First-principles data

r²SCAN run on CsLiO3Ti [No. 63] finished: computed electronic band gap = 3.8 eV
HSE06 run on As2Ba4O [No. 107] finished: computed electronic band gap = 1.2 eV
HSE06 run on zircon-type samarium(III) arsenate (remark: 4f levels left out) finished: computed electronic band gap = 6.1 eV
HSE06 run on C12H9ClN2S [No. 2] finished: computed electronic band gap = 3.7 eV
HSE06 run on ordered K0.5Na0.5TlCl4 [No. 82] finished: computed electronic band gap = 3.5 eV
r²SCAN run on Eu4MgO12Ti3 [No. 2] finished: computed electronic band gap = 0.0 eV
HSE06 run on BiLaSe4Tl2 [No. 10] finished: computed electronic band gap = 1.0 eV
r²SCAN run on As12BaCo4 [No. 204] finished: computed electronic band gap = 0.0 eV
HSE06 run on NpO2I [P21/m] finished: computed electronic band gap = 1.3 eV
r²SCAN run on Eu2O2(CN2) [P-3m1] finished: computed electronic band gap = 0.0 eV
HSE06 run on KMnCuAs2 [I-4m2] finished: computed electronic band gap = 0.0 eV
HSE06 run on BaO2PU [No. 63] finished: computed electronic band gap = 1.3 eV
HSE06 run on CrNa4O5 [No. 79] finished: computed electronic band gap = 2.6 eV
HSE06 run on C10H8Cl2I2N2Pt [No. 15] finished: computed electronic band gap = 3.6 eV
HSE06 run on C21H24O11 [No. 1] finished: computed electronic band gap = 4.5 eV
HSE06 run on cobalt monoselenide [No. 59] finished: computed electronic band gap = 0.7 eV